Computed values

crystal	space group	method	result
CuAl3	Pnma	r²SCAN	electrons per atom (filled shells, Cu 3d) 9.7; band centre from the Fermi level (filled shells, Cu 3d) -4.77 eV; electrons per atom (filled shells, Al 3p) 2.2; band centre from the Fermi level (filled shells, Al 3p) -4.43 eV
BaFe2(P2O7)F2	Pmmn	r2SCAN+U	electrons per atom (filled shells, Ba 5p) 6.0; band centre from the valence band top (filled shells, Ba 5p) -11.70 eV; electrons per atom (filled shells, Fe 3d) 6.2; band centre from the valence band top (filled shells, Fe 3d) -3.14 eV; electrons per atom (filled shells, P 3p) 1.1; band centre from the valence band top (filled shells, P 3p) -7.10 eV
LiU2PuS4	P2/m	r²SCAN	electrons per atom (filled shells, U 6d) 2.4; electrons per atom (filled shells, U 5f) 3.0; band centre from the Fermi level (filled shells, U 5f) -0.74 eV; electrons per atom (filled shells, Pu 6d) 2.2; electrons per atom (filled shells, Pu 5f) 5.5; band centre from the Fermi level (filled shells, Pu 5f) -0.92 eV
BaFe2H6	P6/mmm	r²SCAN	electrons per atom (filled shells, Ba 5p) 6.0; band centre from the Fermi level (filled shells, Ba 5p) -13.32 eV; electrons per atom (filled shells, Fe 3d) 6.7; band centre from the Fermi level (filled shells, Fe 3d) -2.76 eV; electrons per atom (filled shells, H 1s) 1.3; band centre from the Fermi level (filled shells, H 1s) -5.13 eV
La2Ir2Al	Immm	r²SCAN	electrons per atom (filled shells, Al 3p) 2.0; band centre from the Fermi level (filled shells, Al 3p) -3.04 eV
YRuRhSn	F-43m	r²SCAN	electrons per atom (filled shells, Sn 5s) 1.2; band centre from the Fermi level (filled shells, Sn 5s) -8.51 eV; electrons per atom (filled shells, Sn 5p) 2.6; band centre from the Fermi level (filled shells, Sn 5p) -3.84 eV
GaPO2S2	P1	r²SCAN	electrons per atom (filled shells, O 2p) 4.9; band centre from the valence band top (filled shells, O 2p) -4.33 eV; electrons per atom (filled shells, S 3p) 4.4; band centre from the valence band top (filled shells, S 3p) -2.17 eV
Zr4GaGe	P4/mcc	r²SCAN	electrons per atom (filled shells, Zr 4d) 3.0; band centre from the Fermi level (filled shells, Zr 4d) -1.22 eV; electrons per atom (filled shells, Ga 4s) 1.1; band centre from the Fermi level (filled shells, Ga 4s) -6.38 eV; electrons per atom (filled shells, Ga 4p) 2.5; band centre from the Fermi level (filled shells, Ga 4p) -2.03 eV
La2Zr2O7	C2/m	r²SCAN	electrons per atom (filled shells, La 5d) 1.1; band centre from the valence band top (filled shells, La 5d) -1.97 eV; electrons per atom (filled shells, La 4f) 0.2; band centre from the valence band top (filled shells, La 4f) -1.10 eV; electrons per atom (filled shells, Zr 4d) 1.8; band centre from the valence band top (filled shells, Zr 4d) -2.17 eV
LiSi2O2(AsO4)	C2/c	r²SCAN	electrons per atom (filled shells, O 2p) 5.1; band centre from the valence band top (filled shells, O 2p) -3.74 eV
CuCo2FeCr8S16	R3m	r²SCAN	electrons per atom (filled shells, Cr 3d) 4.7; band centre from the valence band top (filled shells, Cr 3d) -2.43 eV; electrons per atom (filled shells, S 3p) 4.7; band centre from the valence band top (filled shells, S 3p) -3.50 eV
NiIrGe2	Pmn21	r²SCAN	electrons per atom (filled shells, Ge 4p) 2.8; band centre from the Fermi level (filled shells, Ge 4p) -4.17 eV
C3H9Al3NO14P3	Cc	r2SCAN+rVV10	electrons per atom (filled shells, C 2p) 2.8; band centre from the valence band top (filled shells, C 2p) -4.59 eV; electrons per atom (filled shells, P 3p) 1.1; band centre from the valence band top (filled shells, P 3p) -5.81 eV; electrons per atom (filled shells, O 2p) 5.1; band centre from the valence band top (filled shells, O 2p) -3.46 eV
Fe2RhBr8	Cm	r2SCAN+U+rVV10	electrons per atom (filled shells, Fe 3d) 6.1; band centre from the valence band top (filled shells, Fe 3d) -4.84 eV; electrons per atom (filled shells, Rh 4d) 7.8; band centre from the valence band top (filled shells, Rh 4d) -2.23 eV; electrons per atom (filled shells, Br 4p) 5.4; band centre from the valence band top (filled shells, Br 4p) -2.40 eV
K2Li2NpO4	C2/m	r2SCAN+U	electrons per atom (filled shells, K 3p) 5.9; band centre from the valence band top (filled shells, K 3p) -14.44 eV; electrons per atom (filled shells, Np 6d) 1.5; band centre from the valence band top (filled shells, Np 6d) -3.85 eV; electrons per atom (filled shells, Np 5f) 3.8; band centre from the valence band top (filled shells, Np 5f) -1.04 eV
ZrPdIn2	Cmcm	r²SCAN	electrons per atom (filled shells, Zr 4d) 3.0; band centre from the Fermi level (filled shells, Zr 4d) -2.01 eV; electrons per atom (filled shells, Pd 4d) 9.3; band centre from the Fermi level (filled shells, Pd 4d) -3.81 eV; electrons per atom (filled shells, In 5s) 1.0; band centre from the Fermi level (filled shells, In 5s) -6.56 eV